Simulation summary

crystal & system & theory & remark & interlayer adhesion energy in AbC BaC stacking [meV/Å^2] & ΔE$_{slide}$ out of the AbC BaC stacking configuration [meV per unit cell] & ΔE$_b$/A for sliding out of AbC BaC stacking [meV/Å^2] & ΔE$_{slide}$ out of the AbC AcB stacking configuration [meV per unit cell] & peak interlayer shear stress (AbC BaC start) [MPa] \\
\hline
PtSSe/PtSe$_2$ heterobilayer (PtSSe on top, ordered Se-Pt-S from the bottom) under interlayer sliding from AbC AcB to AbC BaC stacking & site letters run upward, cations lowercase and anions uppercase, layers constrained to equal in-plane lattice constants & r²SCAN+rVV10 & not checked against measurements & 19.69 & 23.38 & 2.031 & 22.02 & 489 \\